DFT results

With DFT-r2SCAN, we obtain for AgPtCa4 (P4/mmm) a Ca 3d projected DOS at the Fermi level (states/eV per Ca atom) of 0.29, a Pt 5d projected DOS at the Fermi level (states/eV per Pt atom) of 0.059 and an Ag 4d projected DOS at the Fermi level (states/eV per Ag atom) of 0.016.

With DFT-r2SCAN, we obtain for Ta3W (Immm) a Ta 5d projected DOS at the Fermi level (states/eV per Ta atom) of 0.78 and a W 5d projected DOS at the Fermi level (states/eV per W atom) of 0.52.